Computed values

HfTiN2 in P4/mmm by PW91+SOC → DOS near E$_{F}$ (about ±0.2 eV) 0.399 states/eV per atom, mean Fermi velocity ⟨v$_{F}$⟩ 7.535 10⁵ m/s
Mn$_{6}$CuAl in P4/mmm, no. 123, on the lattice of Ni6CuAl by DFT-PBEsol (remark: doubtful) → DOS near E$_{F}$ (about ±0.2 eV) 1.152 states/eV per atom, spin polarization near the Fermi level 36.67 %, largest atomic spin magnetic moment 1.666 μ_B
W$_{2}$MnFe in P4/mmm, no. 123 by WC → DOS near E$_{F}$ (about ±0.2 eV) 1.133 states/eV per atom, spin polarization near the Fermi level 45.38 %, largest atomic spin magnetic moment 1.761 μ_B
TiWN in P31m, no. 157, +2.4% biaxial strain in the (0001) plane, other dimensions held by DFT (LDA) → DOS near E$_{F}$ (about ±0.2 eV) 0.466 states/eV per atom
InAs in P4/mmm, no. 123 by PBE+SOC (remark: doubtful) → DOS near E$_{F}$ (about ±0.2 eV) 0.449 states/eV per atom, mean Fermi velocity ⟨v$_{F}$⟩ 11.71 10⁵ m/s
Sc2Ag2Sn in P4/mbm by DFT-r2SCAN → DOS near E$_{F}$ (about ±0.2 eV) 0.425 states/eV per atom
AuSbS$_{2}$ in P4mm, no. 99 by DFT (LDA) → DOS near E$_{F}$ (about ±0.2 eV) 0.231 states/eV per atom, mean Fermi velocity ⟨v$_{F}$⟩ 10.46 10⁵ m/s
Mo$_{2}$Zr$_{2}$C$_{3}$N in R$\bar{3}$m, no. 166 by DFT (LDA) → DOS near E$_{F}$ (about ±0.2 eV) 0.371 states/eV per atom
rutile VO2 in P42/mnm by DFT-PBEsol → DOS near E$_{F}$ (about ±0.2 eV) 0.503 states/eV per atom, spin polarization near the Fermi level 83.03 %, largest atomic spin magnetic moment 1.015 μ_B
Ti$_{3}$NbC$_{4}$ in P$\bar{4}$3m, no. 215 by DFT (LDA) → DOS near E$_{F}$ (about ±0.2 eV) 0.408 states/eV per atom
PbRhAs2 in R3m, at 4 GPa by DFT-r2SCAN → DOS near E$_{F}$ (about ±0.2 eV) 0.531 states/eV per atom, mean Fermi velocity ⟨v$_{F}$⟩ 6.217 10⁵ m/s
ReSSe in P6$_{3}$mc, no. 186 by rev-vdW-DF2 → DOS near E$_{F}$ (about ±0.2 eV) 0.725 states/eV per atom